Zr3Ti3CoSeS (P-6) / LAK (remark: doubtful: it includes the strain energy of another functional's geometry) / energy of mixing from Zr3Ti3CoSe2 and Zr3Ti3CoS2 in the P-62m structure 1.048 meV/atom